First-principles data

transition-state theory on r2SCAN+rVV10 gives bis(cyclopentadienyl)cobalt adsorbed on a full inhibitor layer of bis(dimethylamino)dimethylsilane (bound by SiMe2(NMe2)2 + H* → SiC4H12N* + C2H7N; 2.1 per nm²) on amorphous SiO2 with 4.1 OH per nm² (1.45 nm² cell) (remark: not checked against measurements; one patch of a glass that a learned potential made; the slab has a lower form; with estimated vibrations) an Arrhenius E_des for intact molecular desorption at 250 °C of 0.61 eV, a log10 of the prefactor of molecular desorption in s⁻¹ at 250 °C of 16.2, a base-10 logarithm of the rate constant for desorption of the intact molecule in s⁻¹ at 150 °C of 8.9, a base-10 logarithm of the rate constant for desorption of the intact molecule in s⁻¹ at 250 °C of 10.3 and a base-10 logarithm of the rate constant for desorption of the intact molecule in s⁻¹ at 350 °C of 11.3.